[r2SCAN] SrTi3Sn5 in P6/mmm, #191: enthalpy of formation = -0.4 eV atom⁻¹